Task: estimate the r2SCAN+rVV10 result for the reaction SiCl2(g) + H* → SiHCl2* (insertion in a surface bond) at a surface Si atom on H-covered 4H-SiC(0001) (0.98 nm² cell).
Answer: ΔZPE‡ (transition state minus adsorbed state) -0.01 eV, zero-point energy correction to the transition-state energy relative to the separated reactants -0.01 eV, zero-point energy correction to the adsorption energy before reaction 0.00 eV and zero-point vibrational energy (ZPVE) correction to the reaction energy of the product relative to the separated reactants 0.05 eV

Q: What does PBEsol + Landauer transport give for the Ru-substituted Σ27 (1 -4 1)/(-11 -4 5) asymmetric boundary (Al site, θ = 35.4°) of CsCl-type RuAl (antisites at 7.06 at./nm² in the lowest-energy distribution found) (remark: the same calculation in r2SCAN missed its lab check on pure metals' clean boundaries; includes any change in the boundary's own structure; without spin, though a magnetic state lies lower)?
A: The change in specific resistance relative to the clean grain boundary is 0.3 fΩ m².